formula & space group & system & theory & result \\
\hline
cobalt monoaluminide & Pm-3m, cubic & strained along the (100) plane normal, no lateral cell relaxation & RPBE & true tensile stress (at 18% tensile strain) 23.9 GPa; true tensile stress (at 21% tensile strain) 25.5 GPa; true tensile stress (at 24% tensile strain) 26.8 GPa; true tensile stress (at 27% tensile strain) 28.1 GPa \\
Ru & P63/mmc & ordered alloy with Ti on 1 of 16 Ru sites, neutral Ru15Ti cell of symmetry P-6m2, in tension along [0001], other stresses relaxed & RPBE & true tensile stress (at 15% tensile strain) 31.9 GPa \\